Q: What does HSE06 give for CaAl2S4 [P-42m]?
A: The theoretical density is 2.113 g/cm³, the average nearest-neighbor distance is 2.333 Å, the cell parameter a is 5.169 Å, the c-axis lattice parameter is 6.539 Å and the average distance from the Ca site to its 4 nearest neighbors is 2.713 Å.

Task: estimate the vdW-DF3-opt2 result for BiAlF6 [R-3] (remark: doubtful: it relaxed to a cell whose proportions differ from the given one's by over 8%).
Answer: elastic stiffness c33 76.63 GPa, elastic stiffness c44 44.39 GPa, isotropic Poisson ratio (VRH) 0.160, polycrystalline longitudinal elastic wave velocity vl 3.362 km s⁻¹, transverse wave speed cT in a polycrystalline solid 2.140 km s⁻¹ and Debye temperature from elastic constants 292.9 K

Task: estimate the PBEsol result for Ba2CaF6 [Immm].
Answer: arithmetic mean of the Voigt and Reuss shear moduli 24.51 GPa, VRH-averaged elastic modulus E 65.59 GPa, isotropic Poisson ratio (VRH) 0.338, polycrystalline longitudinal elastic wave velocity vl 4.662 km s⁻¹, transverse wave speed cT in a polycrystalline solid 2.307 km s⁻¹ and Debye temperature from elastic constants 298.8 K

Q: What does PET-OMAD-S (machine-learned potential) give for WP [P63/mmc] (started as wurtzite)?
A: The energy per atom referenced to the Pnma structure is 657.4 meV atom⁻¹.

Task: estimate the OFR2 result for MoPt2-type Pt2W (+3% biaxial strain in the (001) plane).
Answer: electronic density of states near the Fermi level (within about 0.2 eV) 0.574 states/eV per atom, average Fermi velocity 5.389 10⁵ m/s, strain energy 48.31 meV atom⁻¹ and average in-plane normal stress (+ tensile, − compressive) 16.36 GPa

Q: What does r2SCAN give for Hf3Se2 [I4/mmm] (on the lattice of Hf3Te2)?
A: The electronic density of states near the Fermi level (within about 0.2 eV) is 0.303 states/eV per atom.

Task: estimate the LDA result for trigonal AgS2Sc [P3m1, trigonal].
Answer: hole effective mass mh* harmonically averaged over directions 0.416 m_e

Task: estimate the r2SCAN result for orthorhombic CrHf2N [Immm, orthorhombic] (remark: doubtful: the run may have ended in a false, metastable or unconverged electronic or spin state).
Answer: net magnetization 0.2 μB/atom

Task: estimate the TPSS result for tetragonal Al6NiRh4Ru [I4/mmm, tetragonal] (remark: doubtful: it includes the strain energy of another functional's geometry).
Answer: formation enthalpy -1.0 eV/atom

Task: estimate the GLLB-SC result for orthorhombic SSe2Sr3 [Immm, orthorhombic].
Answer: hole effective mass mh* harmonically averaged over directions 0.584 m_e

Task: estimate the MACE-MPA-0 (machine-learned potential) result for rhombohedral AlIn3P4 [R3m, rhombohedral] (+1.5% shear strain between [11-20] and [0001]).
Answer: strain energy 0.477 meV atom⁻¹ and shearing stress 0.406 GPa

Q: What does LDA give for trigonal Cu2SrTe2 [P-3m1, trigonal]?
A: The formation enthalpy is -0.7 eV/atom.